Task: estimate the LAK with a full core hole on r2SCAN geometries result for an O atom (neighbours Ga at 1.84 Å (which has 3 O), Zn at 1.95 Å (5 O), Zn at 1.98 Å (5 O); 2.53 Å from the defect) at an O vacancy (charge 0; the missing O was bonded to 1 In, 1 Ga and 2 Zn; nearest metals Ga at 1.5 Å, Zn at 1.7 Å, In at 2.3 Å, Zn at 2.6 Å and Zn at 3.3 Å) in amorphous InGaZnO4 (remark: such values missed their lab check; a learned potential made the glass).
Answer: O K-edge onset energy relative to that of the same atom in the defect-free cell -0.17 eV and E$_{centroid}$(with defect) − E$_{centroid}$(without defect) for the same atom's O K-edge absorption 0.12 eV